{"formula": "tetragonal HfRb4Te4", "sg": "I-42m, tetragonal", "xc": "N12", "remark": "doubtful: it includes the strain energy of another functional's geometry", "E_form [eV atom⁻¹]": -0.90}